Computed values

When gaseous SnO(OH)2 (name: dihydroxooxotin) is calculated with ωB97X-D3(BJ), the shortest Sn-O distance (center to ligand) is 1.815 Å, the longest Sn-O distance (center to ligand) is 1.947 Å, the smallest O-Sn-O angle is 98 degrees and the largest O-Sn-O angle is 133 degrees.